DFT results

phonons alone in r²SCAN, at 300 K gives Nd2MgNi2 (space group P4/mbm) a mean free path of conduction electrons at 300 K with the r2SCAN meta-GGA of 3.8 nm.
phonons alone in r²SCAN, at 300 K gives ZrNb2C3 (space group Immm) a mean free path of conduction electrons at 300 K with the r2SCAN meta-GGA of 4.3 nm.
phonons alone in r²SCAN, at 300 K predicts that N3SiTi4 (space group P63/mmc, No. 194) has a mean free path of conduction electrons at 300 K with the r2SCAN meta-GGA of 3.4 nm.
phonons alone in r²SCAN, at 300 K predicts that ordered Hf0.8Zr0.2N (space group R-3m, No. 166) has a mean free path of conduction electrons at 300 K with the r2SCAN meta-GGA of 4.3 nm.